Calculated properties

a shorted capacitor of polar (Pca21) Hf0.5Zr0.5O2 (001) between N-ended MoN(0001) electrodes, 8 cation planes thick, ordered alloy, NiAs-type MoN strained to fit the film, abrupt single-domain model, polarization counted from cubic fluorite | TASK on r2SCAN+rVV10 geometries (remark: the same calculation in HSE06 missed its lab check; the electrode is strained by up to 8.1%; an electrode reconstructed) | hole barrier (interface that the polarization points toward) 1.66 eV
ferroelectric Pca2_1 ZrO$_2$(001) film sandwiched between N-terminated VN(111) electrodes under short-circuit conditions, 8 cation planes thick, rock-salt VN strained to fit the film, abrupt single-domain model, polarization counted from cubic fluorite | spin-polarized r2SCAN+rVV10 on geometries relaxed without spin (remark: the same calculation in HSE06 missed its lab check; the electrode is strained by up to 5.0%; an electrode reconstructed) | hole barrier (interface that the polarization points toward) 1.59 eV
a shorted capacitor of polar (Pca21) ZrO2 (001) between Ni-ended NiSi2(001) electrodes, 8 cation planes thick, fluorite-type NiSi2 strained to fit the film, abrupt single-domain model, polarization counted from cubic fluorite | self-consistent HSE06 on r2SCAN+rVV10 geometries (remark: the same calculation in HSE06 missed its lab check; the electrode is strained by up to 5.8%; sensitive to the k-mesh; a hybrid is unreliable in the metal) | hole barrier (interface that the polarization points toward) 2.24 eV